Calculated properties

1. C segregated to the Σ3(110) twist grain boundary of bcc Mo, most stable site, solute coverage of 1 atom per 0.84 nm²: r2SCAN r_min(C–Mo) measured from the solute 2.04 Å, Bader charge of the C solute -1.56 e, Voronoi cell volume of the C solute 9.3 Å^3